[HSEsol] KMgAlSb2 (space group #119): calculated lowest direct bandgap = 1.15 eV, calculated density = 3.73 g/cc, energy above the convex hull of competing phases = 38 meV/atom
[r²SCAN] Ca2Mo3O8 (space group P63mc): calculated lowest direct bandgap = 1.76 eV
[r²SCANh] beta-ZrMo2O8: calculated lowest direct bandgap = 4.28 eV, calculated density = 4.78 g/cc, energy above the convex hull of competing phases = -12 meV/atom; vs measured: density = 4.771 g/cm³ (monoclinic, powder, X-ray density, X-ray diffraction)
[r²SCAN] Ba2(BO3)(NO3) (space group #31): calculated lowest direct bandgap = 1.05 eV
[r²SCAN] BaFeAs2 (space group #44): calculated lowest direct bandgap = 0.31 eV
[r²SCAN+U] Ca2Fe2O5 (space group Pmc21): calculated lowest direct bandgap = 2.33 eV
[HSE06] SrCuVS3 (space group #63): calculated lowest direct bandgap = 1.01 eV
[HSE06] Li(NH3)Br (space group #31): calculated lowest direct bandgap = 5.84 eV
[PBE] Sr2TeO5 (space group #12): calculated lowest direct bandgap = 2.00 eV
[PBE] MgBeF4 (space group #63): calculated lowest direct bandgap = 7.07 eV
[r²SCAN+U] Ni9O8F2 (space group #12): calculated lowest direct bandgap = 3.29 eV
[HSE06] CsMgF3 (space group #166): calculated lowest direct bandgap = 9.14 eV
[HSE06] scheelite-type LiBiMo2O8 (space group #82): calculated lowest direct bandgap = 3.98 eV
[r²SCAN] Hg3O(SO4) (space group #5): calculated lowest direct bandgap = 2.42 eV
[r²SCAN0] monoclinic CsLiSO4: calculated lowest direct bandgap = 8.47 eV, calculated density = 3.50 g/cc, energy above the convex hull of competing phases = -19 meV/atom
[HSE06] MgBe2Se3 (space group Cc): calculated lowest direct bandgap = 4.35 eV